Computed values

solid Ni(thd)2(C7H18N2) (C7H18N2 has SMILES CN(C)CCCN(C)C) (molecular crystal, space group P21/c, 4 formula units per primitive cell, an ordered model of a disordered crystal) was studied in rev-vdW-DF2 (remark: this method missed its lab check on differences between like compounds; this functional's sublimation energies depend on the pseudopotentials), where its sublimation energy at 0 K without ZPE equals 150.7 kJ/mol, its latent heat of sublimation at 298 K, estimated by subtracting 2RT from the static energy equals 145.8 kJ/mol, its crystal dissociation energy into unrelaxed monomers equals 156.7 kJ/mol and its ΔE_intra (crystal conformation → relaxed gas-phase conformation) equals -6.0 kJ/mol.
Interstitial K in orthorhombic Sb2Se3 (Pnma) (in the growth that favours it most, with chemical potentials relative to the elements of -2.32 eV for K) was studied in r2SCAN+rVV10 with HSE06 band edges (remark: a lower state may be missing; not converged with the cell's size; not checked against measurements), where its ΔEf(q = +1) with the Fermi energy at the VBM equals 0.42 eV and its formation energy (EF = Eg/2) equals 1.12 eV.
3C-SiC (F-43m) with Ti on 3.12% of the Si sites (1.5×10²¹ cm⁻³) (periodic array of neutral dopants, at the undoped r2SCAN lattice, no spin-orbit coupling) was studied in TASK on r2SCAN geometries (remark: not checked against measurements), where its computed forbidden energy gap of the dopant-free host equals 1.990 eV and its computed HOMO–LUMO gap of the doped supercell over the sampled k-points equals 2.098 eV.
Si on Y's site next to interstitial H in cubic Y2O3 (Ia-3) (charge +1, spin 1/2, on the Y site with 6 O at a mean 2.28 Å, about C1 symmetry, nucleus: O with 1 H at 1.00 Å and 3 Y at 2.26 to 2.37 Å, 3.1 Å from the atom with the most spin) was studied in DFT-HSE06 (remark: this charge is never the stable one), where its smallest-magnitude principal value of the ¹⁷O hyperfine tensor equals -50.4 MHz, its oxygen-17 hyperfine interaction tensor eigenvalue with the middle absolute value equals -50.7 MHz, its ¹⁷O A-tensor eigenvalue of largest magnitude equals -96.8 MHz and its A_iso^core(¹⁷O) equals 11.9 MHz.
interstitial H near the Si4O5N2/Si(001) interface (4.3 Å into the amorphous Si4O5N2 from interface 1, bonded to 1 N at charge +1, bonded to 1 Si at charge -1) was studied in DFT-r2SCAN (remark: one site in one model; one charge is only metastable; its depth differs with its charge; the same calculation in HSE06 missed its lab check), where its +1/0 trap level above the silicon valence band edge equals 1.31 eV.
EtOH adsorbed on hydroxylated monoclinic ZrO2(-111), with 2.3 terminal OH, 2.3 bridging OH and 2.3 H2O per nm² (coverage 0.75 per nm², intact) was studied in HSE06-D3//r2SCAN+rVV10 (remark: not checked against measurements), where its ΔE_ads (negative means binding) equals -1.18 eV.
Within rev-vdW-DF2 on r2SCAN+rVV10 geometries, the reaction Si-O + H2S → Si-SH + H-O of one molecule with one Si-O bond in amorphous SiOCN with 11% H (modelled as Si40O40N18C10H14) (at one 1.61 Å bond picked as typical, with the attacked Si bonded to 2 O, 1 N and 1 C, and the leaving O to 2 Si at an angle of 152° to the bond) (remark: not checked against measurements; the glass is a bond-switching model) is found to have an initial-state energy (molecule next to the bond) referenced to the free gas and the bare glass of 0.52 eV.
An O atom (bonded to 1 In and 2 Ga; 3.99 Å from the defect) (the lower in coupling of 2 such) at interstitial H (charge +1; as a hydroxyl; nearest metals Ga at 2.4 Å, Ga at 2.6 Å, Ga at 2.7 Å, In at 2.8 Å and In at 2.9 Å) in a-InGaO (In:Ga = 1:5) was studied in HSE06 on r2SCAN geometries (remark: such values missed their lab check; a learned potential made the glass), where its oxygen-17 quadrupolar coupling C_Q equals 4.65 MHz.
the MoO2 adsorbate on the silicon-terminated (110) face of Mo3Si already covered by 14.8 additional silicon atoms per square nanometer (1.35 nm² cell) was studied in rev-vdW-DF2 (remark: the surface itself rearranges; a ligand has nearly left the adsorbed molecule; the layer has a lower arrangement that the search missed), where its net adsorbate charge (Bader partitioning of the electron density) equals -1.18 e, its ΔΦ_ads equals 0.18 eV and its largest harmonic frequency of the adsorbed species equals 906 cm^-1.
the gas-phase dissociative ionization e⁻ + TaF4(SMe) → TaF4 + SMe⁺ (rearranged) + 2 e⁻ was studied in CCSD(T)//ωB97X-D3(BJ) (remark: not checked against measurements), where its thermochemical threshold at 0 K equals 11.16 eV.
*CH3C(CH2)NH2 → *CH2C(CH2)NH2 + *H on NiAl(100) (Al-terminated) was studied in optB88-vdW//rev-vdW-DF2 (remark: not checked against measurements), where its reaction energy for separately adsorbed reactants and products equals 0.16 eV.
The etch step (*O)3SiF + HCl(g) → (*O)2SiClF + *OH (HCl breaking the Si-O back bond; once the site has reacted with 1 HF) on clean α-quartz SiO2(0001) with siloxane-bridge termination (1.44 nm² cell) was studied in HSE06-D3(BJ)//r2SCAN+rVV10 with a CCSD(T) cluster correction (remark: r2SCAN+rVV10 missed its lab check on barriers), where its forward barrier from the adsorbed state equals 1.63 eV, its energy of the transition state with respect to the infinitely separated reactants equals 1.41 eV, its backward activation energy Ea,b equals 0.47 eV and its effective activation energy Ea,eff (greatest rise from any state to any later state) equals 1.63 eV.